{"formula": "CaGaBSnO6", "sg": "R3, No. 146", "xc": "hybrid DFT (HSE06)", "remark": "doubtful: the cell and its end members may not have kept one structure", "enthalpy of mixing ΔH_mix from the R-3 end members CaB2SnO6 and CaGa2SnO6 [meV/atom]": 131.1}